First-principles data

Zr(NMe2)4 adsorbed on Si(100)-(2×1), with one OH and one H on each dimer, and every OH on the same side of the row (coverage 0.85 per nm², reacted: ZrC8H25N4 (with H from the surface, on O)) was studied in ωB97M-V//r2SCAN+rVV10 (remark: not checked against measurements; other products may be lower), where its reactive adsorption energy from the gas (negative if exothermic) equals -2.87 eV.
Within rev-vdW-DF2//r2SCAN+rVV10, O₂ adsorbed on low-cristobalite SiO₂(101) with a surface Si–CH₃ density of 4.9 nm⁻² (coverage 0.61 per nm², reacted: CH3O2 (with CH3 from the surface, on Si)) (remark: not checked against measurements; other products may be lower) is found to have a reactive adsorption energy from the gas (negative if exothermic) of -1.72 eV.